Computed values

| compound | space group | case | theory | result |
|---|---|---|---|---|
| PtCuZn | #107 | - | DFT-r2SCAN | N(E) within ~0.2 eV of EF 0.240 states/eV per atom; average band velocity magnitude at EF 9.286 10⁵ m/s; ħω_p (directional average) 6.793 eV; bare in-plane plasma frequency ωp,ab 6.466 eV; ħω_p,c 7.403 eV; orientationally averaged ρλ figure of merit 10.91 10⁻¹⁶ Ω m² |
| D022 NbGa₃ | - | -0.8% uniaxial strain along [001] | DFT (LDA) | N(E) within ~0.2 eV of EF 0.162 states/eV per atom; average band velocity magnitude at EF 3.415 10⁵ m/s |
| ScPd₅Al₄ | #123 | - | DFT (LDA) | N(E) within ~0.2 eV of EF 0.429 states/eV per atom |
| BaRuAs₂ | #166 | - | N12 | N(E) within ~0.2 eV of EF 0.504 states/eV per atom |
| Ba2ScO3 | Immm | +0.75% uniaxial strain along [001] | DFT-PBEsol | N(E) within ~0.2 eV of EF 0.136 states/eV per atom; strain energy Es 0.414 meV/atom; applied uniaxial stress (σ > 0 for tension) 0.972 GPa |
| vanadium(IV) sulfide | #136 | - | LDA+U | N(E) within ~0.2 eV of EF 0.789 states/eV per atom |
| Mg₆Al₂N | #225 | on the lattice of Mg6Ga2N | DFT-PBEsol | N(E) within ~0.2 eV of EF 0.434 states/eV per atom |
| Zr3S5Te | P3m1 | -1.5% uniaxial strain along [11-20] | r2SCAN+D3(BJ) | N(E) within ~0.2 eV of EF 0.197 states/eV per atom; strain energy Es 2.091 meV/atom; applied uniaxial stress (σ > 0 for tension) -1.757 GPa |
| InZnAs₂ | #10 | - | optB88-vdW | N(E) within ~0.2 eV of EF 0.392 states/eV per atom; average band velocity magnitude at EF 7.694 10⁵ m/s |
| Sn₂HfTe₆ | #12 | - | rVV10 | N(E) within ~0.2 eV of EF 0.689 states/eV per atom; GH 9.30 GPa; E_VRH 25.62 GPa; Poisson's ratio (Voigt–Reuss–Hill average) 0.378 |
| Ta₂MoIr | #225 | - | mBEEF | N(E) within ~0.2 eV of EF 0.689 states/eV per atom; average band velocity magnitude at EF 4.537 10⁵ m/s |
| VWIrAu | Pmmm | - | vdW-DF-cx | N(E) within ~0.2 eV of EF 0.698 states/eV per atom; average band velocity magnitude at EF 3.870 10⁵ m/s |
| Y₂Ag₂Te | #187 | on the lattice of Y2Cu2Te | DFT-r2SCAN | N(E) within ~0.2 eV of EF 0.497 states/eV per atom |
| Cu2In2Sb | P-3m1 | - | DFT-HSE06 | N(E) within ~0.2 eV of EF 0.368 states/eV per atom |
| Ta₂NbWRu₂ | #65 | +1.5% uniaxial strain along [001] | optB88-vdW | N(E) within ~0.2 eV of EF 0.701 states/eV per atom |
| Mo₂Cu | #139 | - | rVV10 | N(E) within ~0.2 eV of EF 1.112 states/eV per atom; average band velocity magnitude at EF 2.564 10⁵ m/s |
| ZrAgGa₂ | #123 | at 1.5 GPa | r2SCAN+SOC | N(E) within ~0.2 eV of EF 0.329 states/eV per atom; average band velocity magnitude at EF 6.806 10⁵ m/s |
| MgPd₂Cu | #123 | - | DFT-r2SCAN | N(E) within ~0.2 eV of EF 0.211 states/eV per atom; average band velocity magnitude at EF 8.170 10⁵ m/s; ħω_p (directional average) 5.430 eV; bare in-plane plasma frequency ωp,ab 5.653 eV; ħω_p,c 4.956 eV; orientationally averaged ρλ figure of merit 15.89 10⁻¹⁶ Ω m² |
| Pt₃InC | #221 | - | DFT-HSE06 | N(E) within ~0.2 eV of EF 0.342 states/eV per atom |
| TiCuB | #164 | - | DFT-r2SCAN | N(E) within ~0.2 eV of EF 0.432 states/eV per atom; ħω_p (directional average) 3.164 eV; bare in-plane plasma frequency ωp,ab 3.675 eV; ħω_p,c 1.741 eV; orientationally averaged ρλ figure of merit 18.87 10⁻¹⁶ Ω m²; ab-plane ρ × λ 14.13 10⁻¹⁶ Ω m² |
| ordered Ta₀.₂₅Nb₀.₇₅ | #63 | - | BEEF-vdW | N(E) within ~0.2 eV of EF 1.529 states/eV per atom |
| RhNiCu | #99 | - | DFT-r2SCAN | N(E) within ~0.2 eV of EF 0.955 states/eV per atom; near-EF spin polarization -51.13 %; largest atomic spin magnetic moment 0.842 Bohr magnetons |
| TiVS₂Te₂ | #187 | - | SCAN | N(E) within ~0.2 eV of EF 0.566 states/eV per atom; near-EF spin polarization 30.14 %; largest atomic spin magnetic moment 1.331 Bohr magnetons |
| MgY₂ScN | #123 | - | BLYP | N(E) within ~0.2 eV of EF 0.737 states/eV per atom |
| BaMnAs | P4/nmm | on the lattice of BaMnP | HSEsol | N(E) within ~0.2 eV of EF 0.207 states/eV per atom; near-EF spin polarization -22.97 %; largest atomic spin magnetic moment 4.148 Bohr magnetons |
| AuPbBi | #156 | on the lattice of AuSnBi | v2-sregTM | N(E) within ~0.2 eV of EF 0.468 states/eV per atom; average band velocity magnitude at EF 10.83 10⁵ m/s |
| In₄SnS₃ | #139 | - | N12 | N(E) within ~0.2 eV of EF 0.264 states/eV per atom |
| Mo₂WB₂ | #127 | - | BEEF-vdW | N(E) within ~0.2 eV of EF 0.491 states/eV per atom |
| Au₃In | #221 | on the lattice of Pd3In | DFT-r2SCAN | N(E) within ~0.2 eV of EF 0.266 states/eV per atom; average band velocity magnitude at EF 13.26 10⁵ m/s |
| TiWN₂ | #141 | - | MS1 | N(E) within ~0.2 eV of EF 0.517 states/eV per atom |
| Zn3CoN | P4/mmm | -2% uniaxial strain along [001] | DFT-PBEsol | N(E) within ~0.2 eV of EF 0.385 states/eV per atom; near-EF spin polarization 4.93 %; largest atomic spin magnetic moment 0.449 Bohr magnetons; strain energy Es 4.234 meV/atom; applied uniaxial stress (σ > 0 for tension) -5.515 GPa |
| YScAs2 | R-3m | on the lattice of YScSb2 | DFT (LDA) | N(E) within ~0.2 eV of EF 0.131 states/eV per atom |